We ran r²SCAN on a Zn atom (bonded to 4 O; to 5 O without the defect; 2.21 Å from the defect) at an O vacancy holding two H (charge +2; as one H on metal and a hydroxyl; the missing O was bonded to 1 Ga and 3 Zn; nearest metals Ga at 1.7 Å, Zn at 2.1 Å, Zn at 2.2 Å, Zn at 2.7 Å and Ga at 3.0 Å) in amorphous In-Ga-Zn-O (In:Ga:Zn = 1:3:2) (remark: not checked against measurements; a learned potential made the glass; includes a lasting rearrangement of the glass; without the cell's charged background, about 0.2 eV higher per unit of positive charge; with the core hole its sign may differ) and found that its initial-state Zn 1s core-level binding energy shift relative to the Zn average in the defect-free film is 0.44 eV and its Zn 1s binding energy shift in the initial-state approximation, relative to the same atom without the defect is 0.96 eV.
We ran r²SCAN on a Zn atom (bonded to 3 O; to 4 O without the defect; 2.75 Å from the defect) at an O vacancy (charge 0; the missing O was bonded to 2 Ga and 2 Zn; nearest metals Ga at 1.4 Å, Ga at 1.6 Å, Zn at 2.3 Å, Zn at 2.8 Å and Zn at 2.9 Å) in amorphous Ga-Zn-O with Ga:Zn = 1:1 (remark: not checked against measurements; a learned potential made the glass; with the core hole its sign may differ) and found that its initial-state Zn 1s core-level binding energy shift relative to the Zn average in the defect-free film is 0.72 eV and its Zn 1s binding energy shift in the initial-state approximation, relative to the same atom without the defect is 0.37 eV.